Calculated properties

formula & case & method & remark & electronic energy of the intermediate relative to the separated reactants (with the bond whole and a new group other than water on the metal) [kJ/mol] & electronic energy of the second transition state relative to the separated reactants (Y-O breaks) [kJ/mol] & electronic energy of the product complex relative to the separated reactants [kJ/mol] \\
\hline
F⁻-induced scission of the Y–O bond of Y(OH)$_{2}$(H$_{2}$O)-OSi(OH)$_{3}$ (a model cluster for Y silicate) in water & 1 M etchant, 3 more waters treated explicitly, bond from the metal to the incoming group forms first & ωB97M-V/SMD//B3LYP-D4 & this method missed its lab check; includes the metal's uptake of water; the metal may hold too few waters; forms with a further bridge, which can be much lower, were left out & -140.6 & -108.0 & -116.4 \\